## TaPt2S2Se4 (#8), neutral sulfur vacancy (next to 2 Pt and 1 Ta), 27-atom simulation cell
HSE12 results
electronic density of states near the Fermi level (within about 0.4 eV): 0.222 states/eV per atom

## ordered Sc2Hf1.5Zr1.5Co2 (#2)
mBEEF results
electronic density of states near the Fermi level (within about 0.4 eV): 1.088 states/eV per atom

## Cu2Sb2S5, Ti substituting for Sb in a sheet, 1 in 8
LDA results
remark: doubtful: the cells may differ in a second way, such as a distortion that only some of them made, so their differences needn't come from the stated change
electronic density of states near the Fermi level (within about 0.4 eV): 0.514 states/eV per atom

## V4MoCr3 (#47)
PBEsol results
electronic density of states near the Fermi level (within about 0.4 eV): 0.954 states/eV per atom

## MgHfPt14 (#123)
r2SCAN+SOC results
electronic density of states near the Fermi level (within about 0.4 eV): 0.954 states/eV per atom

## Sc2AsSe (#123)
LDA results
electronic density of states near the Fermi level (within about 0.4 eV): 0.404 states/eV per atom

## Ta3V2C5 (#12)
r2SCAN results
electronic density of states near the Fermi level (within about 0.4 eV): 0.352 states/eV per atom

## Zr2In9 (#164), niobium replacing zirconium, site fraction 1/6
vdW-DF2 results
electronic density of states near the Fermi level (within about 0.4 eV): 0.450 states/eV per atom

## HfTi2Ni2Si3 (#6), neutral antisite nickel on the titanium sublattice (9-fold site), 32-atom simulation cell
PBEsol results
electronic density of states near the Fermi level (within about 0.4 eV): 0.783 states/eV per atom

## Ca3ZnAl3Sn2 (#157), neutral zinc interstitial, 27-atom simulation cell
AM05 results
electronic density of states near the Fermi level (within about 0.4 eV): 0.353 states/eV per atom

## Ir2NiGa (#225), manganese replacing iridium, site fraction 1/16
r2SCAN results
electronic density of states near the Fermi level (within about 0.4 eV): 0.512 states/eV per atom
degree of spin polarisation around EF: -34.59 %
total spin magnetic moment of the cell: 17.41 μB
largest atomic spin magnetic moment: 3.703 μB

## CoPt3Ni2Al6 (#12), cadmium replacing aluminum (next to 2 Co, 2 Ni and 4 Pt), site fraction 1/12
BEEF-vdW results
remark: not the ground state
electronic density of states near the Fermi level (within about 0.4 eV): 0.411 states/eV per atom
degree of spin polarisation around EF: -12.27 %
total spin magnetic moment of the cell: 2.295 μB
largest atomic spin magnetic moment: 1.030 μB

## ZrNiAuAl (#187)
r2SCAN results
electronic density of states near the Fermi level (within about 0.4 eV): 0.423 states/eV per atom

## CaRuBi2O8 (#10)
LDA results
electronic density of states near the Fermi level (within about 0.4 eV): 0.442 states/eV per atom

## MnNi3Zn2 (P-3m1), Al substituting for Ni (next to 1 Mn and 7 Zn), 1 in 18
r2SCAN results
electronic density of states near the Fermi level (within about 0.4 eV): 0.418 states/eV per atom
degree of spin polarisation around EF: -16.40 %
largest atomic spin magnetic moment: 3.702 μB

## PuCo2Si2 (#69)
rVV10 results
electronic density of states near the Fermi level (within about 0.4 eV): 1.425 states/eV per atom
largest atomic spin magnetic moment: 4.596 μB

## ordered Hf0.5Zr0.5Ni2Cu3 (#71)
mBEEF results
electronic density of states near the Fermi level (within about 0.4 eV): 0.550 states/eV per atom

## Ca9Bi3N2 (#164), neutral calcium vacancy (13-fold site), 28-atom simulation cell
PBEsol results
electronic density of states near the Fermi level (within about 0.4 eV): 0.178 states/eV per atom

## Cd8La2LiZn (#25)
r2SCAN results
electronic density of states near the Fermi level (within about 0.4 eV): 0.475 states/eV per atom

## Al4Zr2C5 (#166), platinum replacing aluminum (site 2 of 2), Pt doping level: 6.25%
HSE12s results
electronic density of states near the Fermi level (within about 0.4 eV): 0.126 states/eV per atom

## Pt3TeSSe4 (#143), neutral antisite tellurium on the selenium sublattice (site 2 of 2), 27-atom simulation cell
HSE12s results
electronic density of states near the Fermi level (within about 0.4 eV): 0.142 states/eV per atom

## HfNb3V2N6 (#156), titanium replacing hafnium, site fraction 1/4
HSE06 results
electronic density of states near the Fermi level (within about 0.4 eV): 0.203 states/eV per atom

## CoCrP2 (#11), iron replacing cobalt, Fe doping level: 25%
r2SCAN+rVV10 results
electronic density of states near the Fermi level (within about 0.4 eV): 0.677 states/eV per atom

## MgLa3Ag4 (P4/mmm), neutral Mg-on-La antisite (12-fold site), 32-atom cell
PBEsol results
electronic density of states near the Fermi level (within about 0.4 eV): 0.878 states/eV per atom

## HfTiSe2Te2 (P3m1), I substituting for Te (site 2 of 4), 1 in 12
vdW-DF2 results
electronic density of states near the Fermi level (within about 0.4 eV): 0.479 states/eV per atom

## WPt3Cu2 (#123)
PBEsol results
electronic density of states near the Fermi level (within about 0.4 eV): 0.611 states/eV per atom

## PtAu5Ag4 (P4/mmm)
OFR2 results
remark: doubtful
electronic density of states near the Fermi level (within about 0.4 eV): 0.373 states/eV per atom

## TiSi (#65), neutral titanium vacancy, 32-atom simulation cell
HSE06 results
electronic density of states near the Fermi level (within about 0.4 eV): 0.429 states/eV per atom

## In4N3P (#156), tin replacing indium (site 2 of 4), site fraction 1/16
PBEsol results
electronic density of states near the Fermi level (within about 0.4 eV): 0.112 states/eV per atom

## Ni9SiSb2 (#123), neutral silicon vacancy, 48-atom simulation cell
r2SCAN results
electronic density of states near the Fermi level (within about 0.4 eV): 0.717 states/eV per atom

## ZnVAlO4 (#74), neutral antisite vanadium on the zinc sublattice, 28-atom simulation cell
AM05 results
electronic density of states near the Fermi level (within about 0.4 eV): 0.352 states/eV per atom
degree of spin polarisation around EF: 98.48 %
total spin magnetic moment of the cell: 10.99 μB
largest atomic spin magnetic moment: 2.058 μB

## θ-Al2Cu (I4/mcm), Ni substituting for Al, 6.25% Ni
PBEsol results
electronic density of states near the Fermi level (within about 0.4 eV): 0.357 states/eV per atom